{"compound": "gaseous AsH2(OMe)", "method": "PBE0-D3(BJ)", "As-H bond length (central atom to ligand) [Å]": 1.535, "As-O bond length (central atom to ligand) [Å]": 1.784, "intrinsic atomic orbital (IAO) charge of the central As atom [e]": 0.51, "central-atom As charge from Bader charge analysis [e]": 1.18}